m-ZrO2(-111) surface hydroxylated with 4.5 bridge-bonded OH per nm², reaction O-H* + O-HfCl3* → (O)2HfCl2* + HCl (later ligand exchange; following O-H* + HfCl4 → O-HfCl3* + HCl; the grafted Hf is bonded to two O and one OH of the surface), periodic surface cell, 1.33 nm² | transition-state theory on rev-vdW-DF2//r2SCAN+rVV10 (remark: r2SCAN+rVV10 missed its lab check on barriers; the products lie above the transition state; the saddle may be that of another motion) | log10 of the rate coefficient for crossing the barrier, in s⁻¹, at 100 °C: -5.7 | log10 of the rate coefficient for crossing the barrier, in s⁻¹, at 200 °C: -1.6 | log10 of the rate coefficient for crossing the barrier, in s⁻¹, at 300 °C: 1.1 | log10 of the rate coefficient for crossing the barrier, in s⁻¹, at 400 °C: 3.0
thermal MoSi2 ALD on Si-terminated hexagonal MoSi2(10-11) using a MoCl5/SiH3Cl pulse sequence, doses: 10 Pa for 2 s then 100 Pa for 10 s, with 5 s purges | a mean-field microkinetic model on optB88-vdW//rev-vdW-DF2 (worse than guessing on published processes) (remark: this model missed its lab check; some by-products' volatility is assumed; saturation is unsure, as dense layers rebuild the surface; no growth of MoSi2; that may be false, as this functional puts deposition too far uphill; the amount may depend on the film's assumed reach) | net Mo loading per cycle at T = 100 °C: 0.00 atoms/nm² | net Si loading per cycle at T = 100 °C: 0.00 atoms/nm² | net Mo loading per cycle at T = 200 °C: 0.00 atoms/nm² | net Si loading per cycle at T = 200 °C: 0.00 atoms/nm²
aqueous Si(C(CH3)3)(OH)2-OSiH3, before any attack on the bond shown by the dash | ωB97M-V/SMD//B3LYP-D4 | Wiberg bond index of the Si–O bond to the leaving group: 0.73 | intrinsic atomic orbital (IAO) charge on the Si center: 1.82 e | IAO partial charge of the leaving oxygen atom: -1.01 e | HOMO energy: -9.953 eV | ε_LUMO (orbital may be diffuse): 0.786 eV
InGaZnO4 (amorphous), O atom (bonded to 1 In and 3 Zn; 3.33 Å from the defect) at an O vacancy (charge 0; the missing O was bonded to 1 In and 3 Zn; nearest metals Zn at 1.6 Å, In at 1.7 Å, Zn at 1.8 Å, Zn at 2.8 Å and Zn at 3.3 Å) | HSE06 on r2SCAN geometries (remark: such values missed their lab check; a learned potential made the glass; includes a lasting rearrangement of the glass; the sign means little, as η is near 1) | C_Q(¹⁷O): -2.54 MHz